Calculated properties

AlZnPSe (R3m, #160) / DFT (r2SCAN) / density 3.91 g/cm³ / energy above competing phases 9 meV/atom / cohesive energy 3.53 eV/atom
Ta8B11 (Imm2) / DFT (r2SCAN) / density 13.22 g/cm³ / energy above competing phases 18 meV/atom / cohesive energy 7.69 eV/atom / states at Fermi level 0.23 per eV per atom
lanthanum silver telluride LaAgTe2 (P21/c, #14) / DFT (r2SCAN) / density 6.84 g/cm³ / energy above competing phases -10 meV/atom / cohesive energy 4.07 eV/atom
Y-Rh-Au compound Y3Rh2Au3 (P-62m, #189) / DFT (r2SCAN) / density 10.67 g/cm³ / energy above competing phases -1 meV/atom / cohesive energy 5.06 eV/atom / states at Fermi level 0.45 per eV per atom
Sr-Pt-Cd compound SrPtCd (Pnma, #62) / DFT (r2SCAN) / density 9.01 g/cm³ / energy above competing phases -32 meV/atom / cohesive energy 3.60 eV/atom / states at Fermi level 0.34 per eV per atom
zinc beryllium sulfide ZnBe2S3 (Fdd2, #43) / DFT (r2SCAN) / density 3.10 g/cm³ / energy above competing phases 18 meV/atom / cohesive energy 4.10 eV/atom
iron nickel antimonide Fe2Ni9Sb (P4/mmm, #123) / DFT (r2SCAN) / density 9.20 g/cm³ / energy above competing phases 27 meV/atom / cohesive energy 4.58 eV/atom / states at Fermi level 0.55 per eV per atom
zirconium manganese silicide ZrMnSi2 (Immm, #71) / DFT-PBEsol / density 5.92 g/cm³ / energy above competing phases 7 meV/atom / states at Fermi level 0.53 per eV per atom
Er-Lu-In compound ErLuIn (P63/mmc, #194) / DFT (r2SCAN) / density 9.54 g/cm³ / energy above competing phases 3 meV/atom / states at Fermi level 0.93 per eV per atom
Ba-Mg-Pb compound BaMg2Pb2 (P4/nmm, #129) / DFT (r2SCAN) / density 6.52 g/cm³ / energy above competing phases -36 meV/atom / cohesive energy 2.73 eV/atom / states at Fermi level 0.24 per eV per atom [experimental value: density = 6.5 g/cm³ (CaBe2Ge2 type, measured density)]
calcium copper germanide CaCu6Ge2 (C2/m, #12) / DFT (r2SCAN) / density 6.71 g/cm³ / cohesive energy 3.80 eV/atom / states at Fermi level 0.34 per eV per atom
calcium aluminum nitride Ca3AlN3 (P63/m, #176) / DFT (r2SCAN) / density 2.81 g/cm³ / energy above competing phases 70 meV/atom / cohesive energy 4.60 eV/atom [experimental value: Ca3AlN3 (monoclinic, P21/c): density = 2.993 g/cm³ (single crystal, calculated from X-ray cell)]
SnCdAsP (I212121, #24) / DFT (r2SCAN) / density 5.20 g/cm³ / energy above competing phases 4 meV/atom / cohesive energy 2.83 eV/atom
magnesium zinc antimonide MgZn2Sb2 (P-3m1, #164) / optB86b-vdW / density 5.62 g/cm³ / energy above competing phases 17 meV/atom / states at Fermi level 0.18 per eV per atom
yttrium bismuth telluride Y3Bi2Te (Immm, #71) / r²SCAN+rVV10 / density 7.39 g/cm³ / energy above competing phases 0 meV/atom / cohesive energy 4.74 eV/atom / states at Fermi level 0.32 per eV per atom
Ba-Ir-Zn compound Ba2IrZn (R3m, #160) / r²SCAN+rVV10 / density 6.13 g/cm³ / energy above competing phases -3 meV/atom / cohesive energy 3.71 eV/atom / states at Fermi level 1.00 per eV per atom